Computed values

r²SCAN predicts that the (11-1) face of CoIn2 intermetallic (P-1, triclinic) (outermost layer In, subsurface Co) has an average surface stress (f_xx + f_yy)/2 (positive in tension) of 1.5 N/m.